Simulation summary

## intermetallic ZrIn₂Ga (I4/mmm)
GGA-PBEsol results
bulk resistivity × MFP, directional mean: 17.38 10⁻¹⁶ Ω m²
basal-plane ρλ: 16.73 10⁻¹⁶ Ω m²
ρλ figure of merit for c-axis transport: 18.84 10⁻¹⁶ Ω m²
polycrystalline Poisson's ratio ν (Hill average): 0.228
longitudinal sound speed in the polycrystalline material: 4.731 km/s
polycrystalline shear wave velocity: 2.809 km/s